Simulation summary

Calculations on the Y_Hf-W_Hf complex in ordered Hf0.5Zr0.5O2 in Pc (polar orthorhombic phase, Hf and Zr in alternate (001) planes, charge -1, spin 1, about C1 symmetry, nucleus: Y with 7 O at 2.16 to 2.35 Å, part of the defect, 3.51 Å from the atom with the most spin) with r2SCAN on HSE06 geometries (remark: hardly checked against measurements for such a metal; the isotropic part lacks core polarization) yield a ⁸⁹Y isotropic hyperfine coupling constant of -1.99 MHz and a ⁸⁹Y uniaxial hyperfine constant (A∥ − a_iso)/2 of -0.17 MHz.
Calculations on the V_O-Y_Al complex in α-aluminum(III) oxide (charge -1, spin 1/2, about C1 symmetry, nucleus: Y with 7 O at 2.12 to 2.99 Å, part of the defect and with the most spin) with DD-PBE0 on HSE06 geometries (remark: hardly checked against measurements for such a metal; the orbital term is left out, and may be large; the isotropic part lacks core polarization) yield a ⁸⁹Y isotropic hyperfine coupling constant of -10.1 MHz and a ⁸⁹Y uniaxial hyperfine constant (A∥ − a_iso)/2 of -8.57 MHz.
Calculations on Al_Y in cubic yttrium sesquioxide in Ia-3 (charge +2, spin 1, on the Y site with 6 O at a mean 2.28 Å, about C2 symmetry, nucleus: Y with 6 O at 2.21 to 2.37 Å, 2.32 Å from the atom with the most spin, mean of 2 alike) with DD-PBE0 on HSE06 geometries (remark: the isotropic part lacks core polarization) yield a ⁸⁹Y isotropic hyperfine coupling constant of 2.97 MHz and a ⁸⁹Y uniaxial hyperfine constant (A∥ − a_iso)/2 of -0.06 MHz.
Calculations on the Y_Ge-N_O complex in quartz-type germanium(IV) oxide (charge 0, spin 1, about C1 symmetry, nucleus: Y with 5 O at 2.04 to 2.84 Å and 1 N at 2.56 Å, part of the defect, 2.56 Å from the atom with the most spin) with PBEsol on HSE06 geometries (remark: the isotropic part lacks core polarization) yield a ⁸⁹Y isotropic hyperfine coupling constant of 0.59 MHz and a ⁸⁹Y uniaxial hyperfine constant (A∥ − a_iso)/2 of -0.21 MHz.
Calculations on Y on Hf's site next to Zr on Hf's site in monoclinic HfO2 in P21/c (charge 0, spin 1/2, about C1 symmetry, nucleus: Y with 7 O at 2.16 to 2.37 Å, part of the defect, 2.37 Å from the atom with the most spin) with HSE (remark: the isotropic part lacks core polarization) yield a ⁸⁹Y isotropic hyperfine coupling constant of 2.79 MHz and a ⁸⁹Y uniaxial hyperfine constant (A∥ − a_iso)/2 of -0.14 MHz.